Calculated properties

TiAgZnIn [P4mm], (110) surface, 4.2 Å film by HSE06 => electron work function 4.18 eV
Sc4GeSe3 [I4/mmm, no. 139], neutral missing selenium atom (VSe) (site 2 of 2), 32-atom host supercell, chemical potentials taken from the elemental phases by PET-OMat-S (machine-learned potential) => formation enthalpy 3.78 eV
LuH2O2Cl [P2_1/m, no. 11], (010) surface, 5.2 Å thick layer by SCAN+rVV10 (remark: doubtful: it includes the strain energy of another functional's geometry) => surface energy 0.80 J/m²
Zr4C2NO [Cmmm, no. 65] by r2SCAN => N–neighbour distance averaged over the 6 closest atoms 2.275 Å
scheelite-type ZrSiO4 by r2SCAN => a-axis lattice constant 4.739 Å, unit-cell parameter c 10.53 Å [measured: a = 4.712 Å (scheelite)]
Hg3STe2 [Imm2, no. 44], (010) surface, 20.1 Å thick layer by HSE06 => electron affinity χ 4.80 eV
InAlGa2P3Sb [Pm, no. 6] by r2SCAN => theoretical density 4.334 g/cm3, avg. NN distance r_NN 2.426 Å, a-axis lattice constant 7.029 Å, cell length b 4.061 Å, unit-cell parameter c 13.52 Å, lattice angle β of the conventional cell 100.0 deg
rock-salt PbSe, palladium incorporated on the lead sublattice (PdPb), on 1 of 16 sublattice sites by PET-OMat-S (machine-learned potential) => ΔE_sub 1.86 eV
Hf2Nb2CN3 [P4/mmm, no. 123], molybdenum incorporated on the hafnium sublattice (MoHf) (next to 6 N), on 1 of 8 sublattice sites by r2SCAN+SOC => D(E) averaged from about 0.4 eV below to about 0.4 eV above E_F 0.338 states/eV per atom
Nb2Sn3 [Cmce, no. 64], (001) surface, 10.6 Å thick layer by r2SCAN => electron work function 4.26 eV
La6SbTe3S2 [C2/m, no. 12] by PET-OMat-S (machine-learned potential) => Hill shear modulus 27.83 GPa, Young's modulus (Voigt–Reuss–Hill average) 72.01 GPa, ν_VRH 0.294, polycrystalline longitudinal sound velocity 3.918 km s⁻¹, v_t (polycrystal) 2.117 km s⁻¹, elastic Debye temperature θ_D 223.3 K
CaAuCu4 [F-43m, no. 216], neutral calcium on the gold site (CaAu), 24-site supercell by PBEsol => D(E) averaged from about 0.4 eV below to about 0.4 eV above E_F 0.425 states/eV per atom
TiMoCu [P4/nmm], Hf substituting for Ti, 1 in 8 by HSE12 => D(E) averaged from about 0.4 eV below to about 0.4 eV above E_F 0.356 states/eV per atom
BaFeNiP2O8 [R3] by PBEsol => D(E) averaged from about 0.4 eV below to about 0.4 eV above E_F 0.458 states/eV per atom, electron spin polarization in an energy window around E_F -100 %, maximum local spin moment 3.532 Bohr magnetons, BaFe2P2O8–BaNi2P2O8 mixing energy (R-3 endmembers as reference) 14.04 meV atom⁻¹
Ca2AuGa [Amm2], (110) surface, 9.1 Å film by r2SCAN+D3(BJ)-ATM+SOC (remark: doubtful: it includes the strain energy of another functional's geometry) => surface energy 0.84 J/m²
GdNiAl [P-62m, no. 189], (10-10) surface, 17.7 Å thick layer by r2SCAN => electron work function 2.98 eV
InPbClI2 [Cmcm, no. 63], two-dimensional crystal, thickness 1 layer by N12-SX => electron affinity χ 2.84 eV
ScHf4In5 [P4/mmm, no. 123], neutral hafnium on the scandium site (HfSc), 40-site supercell by PBEsol => D(E) averaged from about 0.4 eV below to about 0.4 eV above E_F 0.691 states/eV per atom
MgY2Ag, (110) film, about 10 Å thick by MS-B86bl => D(E) averaged from about 0.2 eV below to about 0.2 eV above E_F 0.965 states/eV per atom
Ta2VO6 [C2/m, no. 12] by PBEsol (remark: doubtful: the gap is so narrow that the bands may be inverted) => electron band mass 1.14 m_e
FePt2Ni [I-4m2, no. 119] by r2SCAN => volume 13.6 Å³ per atom
LiVF6 [C2/m, no. 12], oxygen incorporated on the fluorine sublattice (O_F) (site 2 of 2), with 16.7% oxygen by HISS (remark: doubtful: it relaxed to a cell whose proportions differ from the given one's by over 8%) => theoretical largest gap near E_F 3.778 eV, theoretical HOMO-LUMO gap 3.778 eV, net magnetic moment of the simulation cell (spin only) 1 Bohr magnetons, maximum local spin moment 0.896 Bohr magnetons
MoPt2 [Immm], (110) surface, 6.8 Å film by PBEsol+DMFT => largest persistent d-electron local moment in the paramagnet 0.263 Bohr magnetons, max. instantaneous d moment 1.853 Bohr magnetons, quasiparticle mass enhancement 1.125
Pt2Co5Cu [Cmmm, no. 65] by PBEsol+DMFT => largest persistent d-electron local moment in the paramagnet 0.992 Bohr magnetons, max. instantaneous d moment 1.690 Bohr magnetons, quasiparticle mass enhancement 2.455